MACE-MPA-0 (machine-learned potential) gives NiAu in P4/nmm an energy of formation of 0.08 eV per atom.
r2SCAN meta-GGA gives cadmium replacing scandium in Li₂ScMnS₄ in P2/m (site fraction 1/4) a lattice constant a of 6.251 Å, a lattice constant b of 3.634 Å, a lattice constant c of 6.375 Å, a mean distance from the doped site to its 6 nearest neighbours of 2.653 Å and a change in volume per atom of 0.318 %.
DFT-LDA predicts that carbon replacing nitrogen in InBN₂ in I-42d (site fraction 1/16) has a net spin moment of the cell of 1 μB and a largest spin moment on one atom of 0.357 μB.
TM predicts that Cr substituting for Ag in Ag2O3 in Fdd2 (1 in 12) (remark: doubtful: it includes the strain energy of another functional's geometry) has a substitution energy of -4.50 eV.